Computed values

r2SCAN+rVV10 run on Cs₄Y₃NpSe₈ (R3̄m, No. 166) finished: electron density of states mass = 0.55 m_e, effective density of conduction states at 300 K = 1e+19 per cm³, distance to the next conduction band of its spin = 0.01 eV, distance to the conduction bottom of the other spin = 0.10 eV, hole mass = 2.3 m_e, hole density of states mass = 1.5 m_e
r2SCAN+rVV10 run on Rb₂PdSe₁₆ (P4̄b2, No. 117) finished: electron density of states mass = 1.0 m_e, effective density of conduction states at 300 K = 2.5e+19 per cm³, distance to the next conduction band = 0.00 eV, hole mass = 1.0 m_e, hole density of states mass = 2.4 m_e, effective density of valence states at 300 K = 9.2e+19 per cm³
r2SCAN+rVV10 run on Rb₂Tl₂Se₃ (C2/m, No. 12) finished: electron density of states mass = 1.1 m_e, effective density of conduction states at 300 K = 3.1e+19 per cm³, distance to the next conduction band = 1.76 eV, hole mass = 1.1 m_e, hole density of states mass = 3.7 m_e, effective density of valence states at 300 K = 1.8e+20 per cm³
r2SCAN+rVV10 run on CsPSeS2 (Immm) finished: electron density of states mass = 3.3 m_e, effective density of conduction states at 300 K = 1.5e+20 per cm³, distance to the next conduction band = 0.69 eV, hole mass = 1.9 m_e, hole density of states mass = 4.3 m_e, effective density of valence states at 300 K = 2.2e+20 per cm³